Simulation summary

Formula	Case	Theory	Remark	Activation energy from the adsorbed state [eV]	Energy of the transition state with respect to the infinitely separated reactants [eV]	Overall barrier height (greatest energy of any state above any preceding one, desorption steps included) [eV]
Si(100)-2×1 with the dangling bond of every dimer atom saturated by one F	etch step (*Si)CF3 + HF(g) → *SiF + CHF3(g) (HF breaking the last C-Si back bond; once the site has reacted with 2 F2; C in place of the reacting Si atom), simulation box with 1.18 nm² in-plane area	r2SCAN+rVV10	this method missed its lab check on barriers	1.93	1.54	1.93